crystal & space group & system & experiment & theory & remark & result \\
\hline
Ni$_2$AgSn & Fm$\bar{3}$m, no. 225 & using the Ni$_2$PdSn cell parameters & - & DFT (PBE) & - & mean distance to the nearest neighbour 2.643 Å; mean distance from the Ag site to its 8 nearest neighbours 2.643 Å \\
potarite (PdHg) & P4/mmm & - & formation enthalpy = -11.3 kcal/mol & DFT (PBEsol) & doubtful: it includes the strain energy of another functional's geometry & energy of formation -0.22 eV/atom \\
Ga$_3$NO$_3$ & R$\bar{3}$m, no. 166 & +1% uniaxial strain parallel to [11$\bar{2}$0] & - & DFT (PBE) & - & calculated band gap 1.61 eV \\
PbNbO$_3$ & I4/m, no. 87 & - & - & SevenNet-l3i5 (machine-learned potential) & doubtful: it relaxed to a cell whose proportions differ from the given one's by over 8% & elastic constant C11 19.71 GPa; elastic constant C12 16.89 GPa; elastic constant C13 18.35 GPa; elastic constant C33 96.67 GPa; elastic constant C44 17.07 GPa \\
Zr$_{10}$CrSb$_5$ & I422, no. 97 & -1% uniaxial strain parallel to [110] & - & DFT (PBEsol) & - & lattice constant a 11.03 Å; lattice constant c 5.502 Å; density 7.805 g/cm³; mean distance to the nearest neighbour 2.823 Å; shortest distance from Sb to its first shell of neighbours 2.751 Å; longest distance from Sb to its first shell of neighbours 3.269 Å \\
BiInGa$_2$O$_6$ & R3, no. 146 & +1.2% [1$\bar{1}$00]/[0001] shear strain & - & DFT (PBEsol) & - & mean electron mass 0.56 m_e \\
PbSnTe$_2$ & R$\bar{3}$m, no. 166 & - & - & MS2 & - & volume 32.1 Å³/atom \\
half-Heusler ScAuSn & F-43m & +3% uniaxial strain along [001] & - & CHGNet 0.3.0+D3(BJ) (machine-learned potential) & - & lowest optical phonon at the zone centre (negative if imaginary) 99.71 cm⁻¹ \\